Calculated properties

crystal; space group; theory; remark; Ba3P6N8O6–Ba3As6N8O6 mixing energy (P-3 endmembers as reference) [meV atom⁻¹]
As5Ba3N8O6P; P1; SCAN; doubtful: it includes the strain energy of another functional's geometry; 0.698